DFT results

When ordered PbSbO2Br0.5Cl0.5 (space group Amm2) (+0.8% uniaxial strain along [001]) is calculated with DFT (PBEsol), the wavenumber of the lowest-lying optical phonon at the Brillouin zone centre (negative if imaginary) is 59.54 cm⁻¹, the average high-frequency dielectric constant is 6.148 and the direction-averaged n(0) is 2.479.

When ordered PbSe0.8Te0.2 (space group R-3m) (at 6 GPa) is calculated with DFT (r2SCAN), the mean atomic volume is 28 Å³ per atom.